DFT results

compound & symmetry & system & functional & remark & result \\
\hline
a shorted capacitor of polar (Pca21) HfO2 (001) between Si-ended WSi2(001) electrodes & - & 8 cation planes thick, tetragonal WSi2 strained to fit the film, abrupt single-domain model, polarization counted from cubic fluorite, planes counted from the interface that the polarization points away from & r²SCAN+rVV10 & not checked against measurements & average Bader charge of the cations in cation plane 7 2.65 e; average Bader charge of the cations in cation plane 8 2.41 e \\
Al$_2$O$_3$ in the amorphous state & - & reaction Al-O + H2O → Al-OH + H-O of one molecule with one Al-O bond, at one 1.72 Å bond picked for a low transition state, with the attacked Al bonded to 4 O, and the leaving O to 3 Al at angles of 127° and 148° to the bond & r²SCAN+rVV10 & a learned potential made the glass; other bonds change too; the attacked bond doesn't fully break; includes a lasting rearrangement of the glass; a higher saddle may lie on the way & zero-point energy correction to the transition-state energy relative to the free gas and the empty glass 0.04 eV \\
gas-phase dissociation triaz⁻ → (CH3)2CHNNN⁻ + iPr & - & parent molecule: the neutral radical of the 1,3-diisopropyltriazenido ligand & ωB97M-V//ωB97X-D3(BJ) & not checked against measurements & E$_{diss}$ at 0 K 2.48 eV \\
Si(NH$_2$)F$_2$-NH$_2$ + HF reaction in water (Si–N bond breaking, silicon nitride cluster model) & - & 3 further explicit waters, etchant at 1 mol/L, associative path & ωB97M-V/C-PCM//B3LYP-D4 & this method missed its lab check; the change with temperature is unreliable; ωB97M-V's Si-N barriers are far below those from measured etch rates & log₁₀(k$_{TST}$/s⁻¹) per bond (80 °C, [etchant] = 1 M) 5.6 \\
gas-phase reaction Al(NCO)3 → Al(NCO)2 + NCO & - & - & a collision-limit estimate on PBE0-D3(BJ) & not checked against measurements & log10 of an upper bound on the high-pressure rate constant in s⁻¹ at 200 °C -36.4; log10 of an upper bound on the high-pressure rate constant in s⁻¹ at 300 °C -26.7; log10 of an upper bound on the high-pressure rate constant in s⁻¹ at 400 °C -19.9 \\
sinoite (Si$_2$ON$_2$) & - & B atom occupying a N lattice site & HSE06 & a further charge may be stable & highest stable charge state 4 e; lowest thermodynamically stable charge state -2 e \\
gas-phase dissociative electron attachment e⁻ + Ti(NH2)2(NMe2) → Ti(NH2)(NMe2) + NH2⁻ & - & - & ωB97M-V//ωB97X-D3(BJ) & not checked against measurements; a structure keeps a stray imaginary mode & thermodynamic threshold (T = 0 K) 3.43 eV \\
dissociation of Si(CH$_3$)$_2$(OC(CH$_3$)(CHC(CH$_3$)(O)))* into acac* and Si(CH$_3$)$_2$* on the Ru(0001) surface & - & acac: acetylacetonate & rev-vdW-DF2 & - & breaking O-Si bond distance at the TS 2.08 Å; magnitude of the imaginary frequency at the transition state in the rigid-slab approximation 56 cm⁻¹; Bader charge on the adsorbate in the transition state (net) -0.60 e; ZPE difference between transition state and initial state -0.03 eV \\
GaAs & F-43m & C on Ga's site at the coherent twin boundary on (111), a rotation twin, charge +1 & HSE06 on r²SCAN geometries (VASP) & not checked against measurements; uncertain by about 0.005 eV from the potential step across the fault & dopant segregation energy at the site closest to the fault plane, taken from the side of the polar fault with the lower dopant energy, negative values meaning segregation is favored 0.026 eV; minimum segregation energy over sites near the planar fault, for the side of the polar fault on which the defect has the lower energy, negative if bound to the fault -0.037 eV \\
(101) surface of α-cristobalite SiO$_2$ with a single-silanol density of 4.9 nm⁻² & - & surface O atom (bonded to H and Si, and to Al of the adsorbate; level with the adsorbate-free surface's top heavy atom) beside the adsorbed product of the step O-AlMe(OiPr)* + H → O-Al(OiPr)* + CH4 (earlier: AlMe2(OiPr) monomer binds at O-H and loses Me as CH4), coverage 0.61 per nm² & HSE06 ΔSCF on r²SCAN+rVV10 geometries & its lab check passed, but had no case like this; the product may have lower forms & binding energy E$_b$ of the oxygen 1s level with respect to the vacuum level of the surface without adsorbates (calibrated to one measured line) 539.85 eV; binding energy offset of the oxygen 1s photoemission peak from the substrate's own peak 1.90 eV \\
isolated neutral Ge–Nb atom pair & - & lowest electronic state found, head-on collision, by centre-of-mass energy & scalar-relativistic LDA & not checked against measurements & r$_{min}$(E = 1000 eV) 0.615 Å; r$_{min}$(E = 3000 eV) 0.4378 Å \\
O-site vacancy in 1:1 In:Ga amorphous oxide (cation atomic ratio) & - & 180-atom sample no. 1 & HSE06 + transition-state theory with r²SCAN prefactors & a learned potential made the glass; not checked against measurements & base-10 logarithm of the defect diffusivity in cm²/s at 100 °C, Fermi energy at the conduction band edge, with trapping at charge 0 -21.4; base-10 logarithm of the defect diffusivity in cm²/s at 200 °C, Fermi energy at the conduction band edge, with trapping at charge 0 -17.2; base-10 logarithm of the defect diffusivity in cm²/s at 300 °C, Fermi energy at the conduction band edge, with trapping at charge 0 -14.5; base-10 logarithm of the defect diffusivity in cm²/s at 400 °C, Fermi energy at the conduction band edge, with trapping at charge 0 -12.6 \\
bare W(110) & - & surface W atom (bonded to 10 W, and to C and Ru of the adsorbate; 0.1 Å above the adsorbate-free surface's top heavy atom; one of 2 alike) beside intact adsorbed (2,4-dimethylpentadienyl)(ethylcyclopentadienyl)ruthenium, coverage 0.88 per nm² & PBEsol ΔSCF on r²SCAN+rVV10 geometries & its lab check passed, but had no case like this; partly dissociated, with a bond stretched by over 18% & binding energy E$_b$ of the tungsten 4f7/2 level with respect to the Fermi energy after calibration to one experimental line 31.37 eV; binding energy offset of the tungsten 4f7/2 photoemission peak from the substrate's own peak -0.02 eV \\
WF6 adsorbed on bare GaN(10-10) & - & coverage 1.01 per nm², intact & r²SCAN+rVV10 & not checked against measurements; partly dissociated, with a bond stretched by over 18% & adsorption energy E$_{ads}$ (negative = exothermic) -2.60 eV \\
saddle point of the gas-phase MoF$_6$ + c-(NHSiH$_2$NHSiH$_2$) → Mo(NHSiH$_2$NHSiH$_2$F)F$_5$ reaction & - & singlet path; second reactant: a molecular model of a silazane ring of two Si; surface modeled: silicon nitride & ωB97X-D3(BJ) & - & absolute frequency of the imaginary mode 102 cm⁻¹; sum of Hirshfeld atomic charges Σq over the fragment from reactant 1 -0.08 e \\
β-Si$_3$N$_4$ & - & P atom occupying a Si lattice site, charge +1, Cs symmetry, atom: the defect's P, with 4 N as neighbours & RPBE at r²SCAN's lattice & - & ω$_E$ (stiffest axis, all other atoms clamped) 633 cm⁻¹ \\
HfO$_2$($\bar{1}$11) (monoclinic, hydroxylated, 2.3 terminal OH nm⁻² + 2.3 bridging OH nm⁻²) & - & O atom (bonded to H and C, and to Hf of the surface; donating an H bond to O) of intact adsorbed MeOH, coverage 0.76 per nm² & r²SCAN ΔSCF on r²SCAN+rVV10 geometries & not checked against measurements & O 1s BE shift from O bonded to H and C in methanol vapor -1.11 eV; initial-state part of the O 1s shift (relative to O bonded to H and C in gaseous MeOH) 0.98 eV; final-state (screening) part of the O 1s shift (relative to O bonded to H and C in gaseous MeOH) -2.09 eV \\
gaseous Al(CH3)2F & - & - & PBE0-D3(BJ) & - & aluminum-carbon bond length (central atom to ligand atom) 1.941 Å; aluminum-fluorine bond length (central atom to ligand atom) 1.66 Å; q$_{IAO}$(Al) of the central atom 1.38 e; QTAIM charge on the central Al atom 2.37 e \\
V_O in a-In-Ga-Zn-O (In:Ga:Zn = 5:1:6) & - & 162-atom sample no. 1 & HSE06 (relaxed in HSE06) + transition-state theory with r²SCAN prefactors & a learned potential made the glass; not checked against measurements; the highest saddle's energy is only estimated & base-10 logarithm of the defect diffusivity in cm²/s at 100 °C in the +2 charge state -17.6; base-10 logarithm of the defect diffusivity in cm²/s at 200 °C in the +2 charge state -14.1; base-10 logarithm of the defect diffusivity in cm²/s at 300 °C in the +2 charge state -11.9; base-10 logarithm of the defect diffusivity in cm²/s at 400 °C in the +2 charge state -10.3 \\
InGaZnO$_4$ in the amorphous state & - & Zn atom (neighbours O at 1.94, 1.95 and 2.02 Å; H at 1.66 Å; nearest metal Zn at 2.93 Å; 1.66 Å from the defect) at an O vacancy holding two H (charge 0; as two H on metals; the missing O was bonded to 3 In and 1 Zn; nearest metals In at 2.1 Å, In at 2.3 Å, Zn at 2.3 Å, In at 2.4 Å and Zn at 2.9 Å) & r2SCAN & such values missed their lab check; a learned potential made the glass; includes a lasting rearrangement of the glass & zinc-67 quadrupolar coupling C_Q -15.6 MHz; asymmetry η$_Q$ of the quadrupole coupling tensor 0.83 \\
ZrO$_2$ in the monoclinic P21/c phase with Si on 6.25% of cation sites, the dopants occupying adjacent cation planes in turn, planes perpendicular to the polar-phase b axis & - & stress-free, Zr30Si2O64 cell & LDA & not checked against measurements; the monoclinic phase is strongly distorted & total energy difference with respect to the polar Pca2_1 polymorph -44.9 meV per formula unit \\
polar orthorhombic ZrO$_2$ (No. 29) with La on 6.25% of cation sites, filling adjacent cation planes perpendicular to the b axis one after another, and compensating vacancies on 1.56% of O sites & - & stress-free, Zr30La2O63 cell & r2SCAN & not checked against measurements & ε$_∞$ (mean) 4.98 \\
outward hopping of H at the Si termination of PtSi(011) & - & axes b < a < c, 1.3 H atoms/nm², from its most stable site up to 2.37 Å deep to that on the surface & r²SCAN+rVV10 on rescaled rev-vdW-DF2 geometries & not checked against measurements; a host atom moved far off its site & overall energy barrier without zero-point correction 0.59 eV \\
isolated neutral Be–Sb atom pair & - & lowest electronic state found, spin-unrestricted & scalar-relativistic r²SCAN & - & twice the total spin projection (2S_z) at 0.9 Å 1; twice the total spin projection (2S_z) at 1 Å 1; twice the total spin projection (2S_z) at 1.1 Å 1; twice the total spin projection (2S_z) at 1.2 Å 1; twice the total spin projection (2S_z) at 1.3 Å 1; twice the total spin projection (2S_z) at 1.4 Å 1 \\
Br atom transfer from adsorbed TaBr$_5$ to the Si-terminated TaSi$_2$(10$\bar{1}$2) surface, leaving TaBr$_4$* & - & - & rev-vdW-DF2 & - & breaking Ta-Br bond distance at the TS 3.06 Å; magnitude of the imaginary frequency at the transition state in the rigid-slab approximation 31 cm⁻¹; Bader charge on the adsorbate in the transition state (net) -0.95 e; ZPE difference between transition state and initial state -0.01 eV \\
zincblende GaP & - & O atom occupying a P lattice site, charge +1, atom: Ga with 3 P at 2.30 Å, 3.1 Å from the defect & r2SCAN & - & ground-state Bader charge of Ga 0.78 e; defect-induced change in the Bader charge on gallium -0.02 e \\
gaseous SnMe4 & - & name: tetramethyltin & ωB97X-D3(BJ) & - & centre-to-ligand Sn–C distance 2.137 Å; minimum bond angle θ(C–Sn–C) 109 deg; largest C–Sn–C bond angle 110 deg \\
amorphous InGaZnO_x (In/Ga/Zn molar ratio 5/1/3) & - & In atom (neighbours O at 2.15, 2.17, 2.30, 2.32 and 2.45 Å; nearest metal Zn at 3.15 Å; 2.11 Å from the defect) with the most spin in its sphere at an O vacancy (charge +1; the missing O was bonded to 2 In, 1 Ga and 1 Zn; nearest metals In at 2.1 Å, Zn at 2.3 Å, In at 2.6 Å, In at 3.2 Å and Ga at 3.2 Å) & HSE06 on r²SCAN geometries & not checked against measurements; a learned potential made the glass; it may ionize in a larger cell; this method's Ga and In couplings were 30 to 70% too small in two measured radicals; the isotropic part lacks core polarization; this form is never the stable one in HSE06 & isotropic part of the ¹¹⁵In hyperfine tensor 4430 MHz; principal ¹¹⁵In hyperfine coupling constant of least magnitude 4350 MHz; ¹¹⁵In HFCC (intermediate-magnitude principal component) 4354 MHz; principal value of A(¹¹⁵In) with the largest magnitude 4584 MHz \\
bare Ru(0001) versus methylated amorphous SiO$_2$ (a model of SiOCH), with 2.8 Si-CH$_3$ and 1.4 OH per nm² & - & initial uptake of tricarbonyl(trimethylenemethane)ruthenium after the inhibitor butanal (100 Pa; a layer with a one-molecule gap in each cell wherever it stays), precursor at 10 Pa & transition-state theory on r²SCAN+rVV10 (no better than guessing on published processes) & this method missed its lab check on sticking probabilities; first steps on ideal surfaces, not a film's selectivity; one patch of a glass that a learned potential made; the limits are for a further step that takes 1 s or no time; the slab may have a lower form; this approach missed its lab check on selectivity; uptake on Ru(0001) is rough; uptake on SiOCH may be too low & log10 uptake-rate ratio, Ru(0001) over SiOCH, at 250 °C (lower bound) 9.0; log10 uptake-rate ratio, Ru(0001) over SiOCH, at 350 °C (lower bound) 7.7; upper bound of log_10(r_Ru(0001)/r_SiOCH), r = uptake rate, at 250 °C 10.4; upper bound of log_10(r_Ru(0001)/r_SiOCH), r = uptake rate, at 350 °C 11.0 \\
AlAu & P2$_1$/m, no. 11 & Au–Al vacancy pair, cell with β = 92° & RPBE & the same calculation in r2SCAN missed its lab check on diffusion in compounds; a lower path may exist & migration barrier across (100) 0.79 eV; E$_a$ for diffusion across (100) (formation + migration), stoichiometric crystal at 300 °C 1.95 eV; migration barrier along b 0.34 eV; b-axis diffusion activation energy, E$_f$ + E$_m$, stoichiometric crystal at 300 °C 1.50 eV; migration barrier across (001) 0.73 eV; E$_a$ for diffusion across (001) (formation + migration), stoichiometric crystal at 300 °C 1.89 eV \\
amorphous In-Ga-Zn oxide (In:Ga:Zn = 2:1:1) & - & O atom (bonded to 3 In and 1 Zn at 1.96 to 2.27 Å), defect-free, quenched sample 7 & HSE06 on r²SCAN geometries & such values missed their lab check; a learned potential made the glass & ¹⁷O C_Q 2.23 MHz \\
amorphous InGaZnO_x (In/Ga/Zn molar ratio 1/3/2) & - & In atom (bonded to 5 O at 2.08 to 2.20 Å), defect-free, quenched sample 7 & r2SCAN & such values missed their lab check, which had only other elements; a learned potential made the glass & ¹¹⁵In NMR quadrupolar coupling parameter C_Q 211 MHz; asymmetry η$_Q$ of the quadrupole coupling tensor 0.25 \\